DFT results

Crystal, Space group, Case, Functional, Remark, Result
centrosymmetric orthorhombic (Pbcn) HfO₂ with Al dopants on 6.25% and Ta dopants on 6.25% of the metal sites, -, "εxx = εyy = 0% referred to the polar phase's (001) plane, this phase's own lowest-energy orientation, one SQS realization, Hf₂₈Al₂Ta₂O₆₄", r²SCAN+rVV10, -, CN_eff(Al) 5.9; mean bond distance of Al to its bonded neighbours 1.971 Å; CN_eff(Hf) 5.8; mean bond distance of Hf to its bonded neighbours 2.092 Å; CN_eff(Ta) 5.8; mean bond distance of Ta to its bonded neighbours 1.993 Å
chlorine-passivated Si(100)-2×1 surface with a single Cl on every dimer atom, -, "surface Cl atom (bonded to Hf of the adsorbate; 2.5 Å above the adsorbate-free surface's top heavy atom) beside reacted Hf(MeCp)2Me(OMe) (split into C13H17ClHfO (with Cl from the slab, with no bond to the surface) and CH3 (on Si)), at a coverage of 0.42/nm²", r²SCAN ΔSCF on r²SCAN+rVV10 geometries, "its lab check passed, but had no case like this; other products may be lower", BE(Cl 2p3/2) relative to E_vac of the surface prior to adsorption (single-line experimental calibration) 203.15 eV
TaN, P-6m2, "dissolved Ge, rich limits set by the pure elements or spontaneous vacancies, ignoring other compounds", optB86b-vdW on r²SCAN geometries, the same calculation in r2SCAN missed its lab check; may not be converged with the cell's size; this route is in doubt, "Ta-rich equilibrium activation enthalpy of diffusion via V_N, with its most stable site as the zero of energy 6.19 eV; equilibrium activation energy Q for diffusion via N vacancies in the N-rich limit, measured from its lowest-energy site 14.05 eV"
orthorhombic IrSi, No. 62, "In-on-Ir substitution, chemical potentials bounded by the elemental phases or spontaneous vacancy formation, competing compounds not considered", PBEsol on r²SCAN geometries, not checked against measurements, "defect formation energy of dissolved In, Ir-rich chemical potentials, bulk In reference 1.93 eV; defect formation energy of dissolved In, Si-rich chemical potentials, bulk In reference 0.47 eV"
"MgZnO₂ (space group 26, Pmc2₁) with an Zr concentration of 6.6×10²⁰ cm⁻³ on Mg sites (3.12% of them)", -, "ordered alloy, periodic dopants in charge state q = 0, undoped lattice parameters from r2SCAN, w/o SOC", LAK on r²SCAN geometries, not checked against measurements, average energy of the second-lowest Zr d state in the conduction band above the valence-band edge 5.64 eV; second-lowest Zr d conduction-band level bottom above the VBM 5.43 eV; upper edge of the second-lowest Zr d resonance in the conduction band relative to the VBM 6.35 eV; occupation of the second-lowest Zr d level in the conduction band 0.0 %; Zr site projection of the second Zr d-derived level from the bottom of those in the conduction band 40 %
AsGa, -, "B-on-Ga substitution paired with an As-site vacancy, spin state with total moment 1 μB for defect charge 0 and 0 μB for defect charge -1, metastable form of the defect at charge 0", DFT (r2SCAN), the same atoms are lower as another defect; the pair isn't bound at some charges, mass-weighted structural difference ΔQ = (Σ mi ΔR_i²)^½ between charge states 0 and -1 8.13 amu^½ Å; maximum displacement of any atom between the q = 0 and q = -1 geometries 0.70 Å
amorphous InGaZnO4 with 6.9 OH per nm², -, "O atom (in C6H19N3OTa; bonded to H and Ta) of the adsorbed product of the step O-Ta(NMe2)4* + H2O → O-Ta(NMe2)3(OH)* + HNMe2 (earlier: Ta(NMe2)5 binds at O-H and loses NMe2 as HNMe2), coverage 0.86 per nm²", r²SCAN on r²SCAN+rVV10 geometries, "one small patch, and a learned potential made the glass; the surface is metastable, as it has a lower form; the product may have lower forms", "ground-state partial charge on O from Bader analysis -1.24 e; Bader charge on core-ionised O, counting the hole's positive charge -0.75 e; screening electrons gained by the adsorbate with the core hole (Bader count, which overstates charge transfer) 0.21"
hexagonal NbSi₂, No. 180, "solute La atoms, chemical potentials bounded by the elemental phases or spontaneous vacancy formation, competing compounds not considered", RPBE on r²SCAN geometries, the same calculation in r2SCAN missed its lab check, "Nb-rich equilibrium activation enthalpy of diffusion via V_Si, with its most stable site as the zero of energy 1.35 eV; equilibrium activation energy Q for diffusion via Si vacancies in the Si-rich limit, measured from its lowest-energy site 4.01 eV"
Ta impurity at the Σ19 (331)/[11̄0] symmetric tilt boundary of fcc Cu, -, "occupying Cu lattice sites, 0.9 solutes per nm²", DFT (r2SCAN), -, shortest Ta–Cu interatomic distance 2.58 Å; Bader charge on the tantalum solute 1.19 e; expansion normal to the boundary relative to the clean boundary 0.03 Å
MgO, -, "N-on-O substitution paired with a Na-on-Mg substitution, charge +1, spin 1/2, about Cs symmetry, nucleus: Mg with 6 O at 2.04 to 2.26 Å, 3.01 Å from the atom with the most spin, mean of 2 alike", hybrid DFT (HSE06), this charge is never the stable one; the isotropic part lacks core polarization, A_iso(²⁵Mg) -1.75 MHz; anisotropic ²⁵Mg hyperfine coupling constant b (A∥ = a + 2b) -0.32 MHz
orthorhombic Si₂Zr, No. 63, "C bound to the Si vacancy, most stable of the nonequivalent Si vacancy sites", RPBE on rescaled r²SCAN geometries, not checked against measurements, log10 of the vacancy concentration per host atom required to trap 50% of the C at 100 °C -21.1; log10 of the vacancy concentration per host atom required to trap 50% of the C at 400 °C -12.2; log10 of the vacancy concentration per host atom required to trap 50% of the C at 800 °C -8.0
monoclinic ZrO2, P21/c, "Nb on Zr's site next to Sc on Zr's site, in its lowest form at each charge", hybrid DFT (HSE06), the supercell may bias an open shell's anisotropy; not checked against measurements, "defect level E(0/-1) − Ev, hydrostatic strain with ΔV/V₀ = -1.5% 4.112 eV; defect level E(0/-1) − Ev, hydrostatic strain with ΔV/V₀ = +1.5% 4.027 eV; defect level E(0/-1) − Ev, (001) biaxial strain of -2% 4.254 eV; defect level E(0/-1) − Ev, (001) biaxial strain of +2% 3.941 eV; thermodynamic transition level ε(0/-1) relative to the valence band maximum, uniaxial stress along [100] giving -1% strain 4.105 eV; thermodynamic transition level ε(0/-1) relative to the valence band maximum, uniaxial stress along [100] giving +1% strain 4.011 eV"
P21/c monoclinic phase of ZrO₂ with Eu dopants at 6.25% of cation sites and charge-neutralizing O vacancies at 1.56% of sites, -, "fully relaxed, single Zr₃₀Eu₂O₆₃ SQS", hybrid DFT (HSE06), not checked against measurements, ⟨ε∞⟩ 4.44
amorphous In-Ga-Zn oxide (In:Ga:Zn = 3:1:1), -, "O atom (bonded to 3 In and 1 Ga; 3.17 Å from the defect) at an O vacancy holding two H (charge 0; as two H on metals; the missing O was bonded to 4 In; nearest metals In at 2.1 Å, In at 2.2 Å, In at 2.4 Å, In at 2.6 Å and In at 3.8 Å)", LAK on r²SCAN geometries, "such values missed their lab check; a learned potential made the glass; the structure isn't a minimum in HSE06; the sign means little, as η is near 1", ¹⁷O quadrupole coupling constant (C_Q) 1.70 MHz
Ti, P63/mmc, Nb on Ti's site at the top of the slip by 1/3[-12-10] on (10-10), DFT (r2SCAN), not checked against measurements; this method probably overstates the magnetism, "E_seg at the site nearest the fault plane, negative for binding -0.237 eV"
Mo(110)/m-HfO₂(010)/Mo(110) MIM structure with 5.6 added oxygen atoms per nm², -, "interstitial O (3.8 Å into the monoclinic HfO2(010) from the electrode's outer plane; nearest its centre are O at 0.0 Å, Hf at 2.1 Å and Hf at 2.1 Å) in a stack", PBEsol on r²SCAN geometries, atoms' shifts narrowly missed their lab check; one small model of the interface; includes a wider rearrangement of the stack; atoms move off their sites, "O 1s ΔBE due to the defect (initial state, single atom, r = 3.4 Å from the defect centre) -0.14 eV; initial-state ΔBE(O 1s) due to the defect (single atom, lower ΔBE of 2 site types 3.6 Å from defect center) -0.14 eV; defect-induced O 1s XPS binding energy shift in the initial-state approximation for the one atom of the higher-valued of 2 types located 3.6 Å from the center of the defect 0.00 eV; Hf 4f ΔBE due to the defect (initial state, single atom, r = 3.6 Å from the defect centre) -0.08 eV"